Calculated properties

Q: What does PBEsol give for SrPdGe3 in I4mm?
A: The near-Fermi-level density of states (DOS, window half-width ≈ 0.4 eV) is 0.326 states/eV per atom.

Q: What does r2SCAN+rVV10 give for H on the O site (H_O) in germanous oxide in Pca21 (1-in-16 replacement)?
A: The total magnetic moment per cell is 1 Bohr magnetons and the maximum local spin moment is 0.119 Bohr magnetons.

Q: What does optB88-vdW give for W3MoSe4Te4 in Pm?
A: The bulk modulus is 39 GPa.

Task: estimate the r²SCAN result for a neutral Mg self-interstitial (Mg_i) in MgInBi in F-43m (supercell of 24 atoms) (remark: doubtful: the moment doesn't fit the electron count, so bands are partly filled on this k-mesh).
Answer: total magnetic moment per cell 0.590 Bohr magnetons and maximum local spin moment 0.023 Bohr magnetons

Task: estimate the PBEsol result for a (110)-oriented film of ScZrPtPd (ca. 9 Å thick, outermost palladium exchanged for copper).
Answer: WF 3.57 eV

Task: estimate the optB86b-vdW result for a neutral O vacancy (V_O) (site 8 of 10) in ordered Ta1.5Nb0.5O5 in P1 (28-site supercell, all Δμ = 0 relative to the elemental phases) (remark: doubtful: it includes the strain energy of another functional's geometry).
Answer: E_form 6.40 eV

Q: What does r²SCAN give for the (101) surface of Ba5Ca in P4/mmm (13.7 Å film)?
A: The WF is 2.25 eV.

Task: estimate the PET-OMAD-S (machine-learned potential) result for Cs8AgAu3Bi4 in C2/m.
Answer: bulk modulus 12 GPa

Q: What does HSE06 give for C substituting for S in La3S4 in I-43d (1 in 16) (remark: doubtful: the average over energy may be far from the value at the Fermi level itself, and can even change the other way)?
A: The near-Fermi-level density of states (DOS, window half-width ≈ 0.4 eV) is 0.439 states/eV per atom.

Q: What does PBEsol give for Hf2Ti2MoIr3 in F222?
A: The near-Fermi-level density of states (DOS, window half-width ≈ 0.4 eV) is 0.541 states/eV per atom and the ΔE_mix vs. I4/mmm Ti4MoIr3 and I4/mmm Hf4MoIr3 is 34.11 meV/atom.

Q: What does PBEsol give for Co7Cu in Fm-3m?
A: The unit-cell parameter a is 6.955 Å.

Task: estimate the HSE06 result for KZrF5(001) in Immm (d_slab = 13.7 Å).
Answer: electron affinity (EA) 2.78 eV

Q: What does HSE06 give for a neutral Al vacancy (V_Al) (site 1 of 2) in Ga4Al3As7 in C2 (supercell of 28 atoms)?
A: The theoretical largest eigenvalue gap in the neighborhood of the Fermi level is 1.468 eV and the theoretical HOMO-LUMO gap is 0.000 eV.

Q: What does PBEsol give for K6O2Se(11-20) in P-31m (d_slab = 10.3 Å)?
A: The ionization energy is 2.02 eV.

Q: What does PBEsol give for Ta3Mo2Rh(101) in P4/mmm (d_slab = 9.1 Å)?
A: The theoretical band gap E_g is 0.00 eV.

Q: What does r²SCAN give for a neutral In vacancy (V_In) (site 1 of 3) in MgLa2Zn3In4 in P-4m2 (supercell of 30 atoms)?
A: The average outward relaxation of the first-neighbor shell around the defect is -0.108 Å and the maximum host-atom displacement is 0.121 Å.